When tetrakis(dimethylamido)hafnium adsorbed on a full inhibitor layer of trimethoxy(phenyl)silane (bound by SiPh(OMe)3 → SiC9H13O3* + ½ H2; 1.3 per nm²), less one molecule per cell, on bare W(110) (1.48 nm² cell) is calculated with rev-vdW-DF2//r2SCAN+rVV10 (remark: not checked against measurements), the adsorption energy of the intact molecule, negative when bound is -2.35 eV.

When MoOF4 adsorbed on amorphous SiO₂ with 4.1×10¹⁴ OH/cm² (simulation cell cross-section 1.45 nm²) is calculated with optB88-vdW//r2SCAN+rVV10 (remark: not checked against measurements; one patch of a glass that a learned potential made; the slab has a lower form), the adsorption energy of the intact molecule, negative when bound is -0.98 eV.

When tetrakis(dimethylamido)hafnium adsorbed on a full inhibitor layer of acetic acid (bound by AcOH + NH2* → C2H3O2* + NH3; 4.3 per nm²) on amorphous Si3N4 with 4.3 NH2 and 4.3 NH per nm² (1.16 nm² cell) is calculated with r2SCAN+rVV10 (remark: not checked against measurements; one patch of a glass that a learned potential made; the slab has a lower form), the adsorption energy of the intact molecule, negative when bound is -0.87 eV.

When tetraisopropoxohafnium adsorbed on a full inhibitor layer of (dimethylamino)trimethylsilane (bound by SiMe3(NMe2) → SiC5H14N* + ½ H2; 1.9 per nm²), less one molecule per cell, on bare Ru(0001) (1.57 nm² cell) is calculated with rev-vdW-DF2//r2SCAN+rVV10 (remark: not checked against measurements), the adsorption energy of the intact molecule, negative when bound is -1.57 eV.

When tetrakis(dimethylamido)hafnium adsorbed on a full inhibitor layer of (dimethylamino)trimethylsilane (bound by SiMe3(NMe2) → SiC5H14N* + ½ H2; 2.0 per nm²) on clean Mo(110) (simulation cell cross-section 1.54 nm²) is calculated with rev-vdW-DF2//r2SCAN+rVV10 (remark: not checked against measurements), the adsorption energy of the intact molecule, negative when bound is -0.49 eV.

When bis(ethylcyclopentadienyl)ruthenium adsorbed on a full inhibitor layer of acetic acid (bound by AcOH + OH* → C2H3O2* + H2O; 5.4 per nm²) on amorphous Al2O3 with 7.2 OH per nm² (1.11 nm² cell) is calculated with optB88-vdW//r2SCAN+rVV10 (remark: not checked against measurements; crowded by its periodic images; one patch of a glass that a learned potential made; the reference layer relaxed to a lower form; the slab has a lower form), the adsorption energy of the intact molecule, negative when bound is -1.05 eV.